formula & symmetry & method & calculated band gap [eV] \\
\hline
rhombohedral NaCoF$_3$ & R$\bar{3}$c, no. 167 & r2SCAN+U & 3.9 \\
Cs2NaBr3 & Immm & r2SCAN+rVV10 & 4.3 \\